Calculated properties

Within DFT-r2SCAN, LaBi₆O₄(PO₄)₄ (P1̄) is found to have a theoretical min. direct gap of 0.82 eV and a theoretical Eg^SOC of 0.58 eV.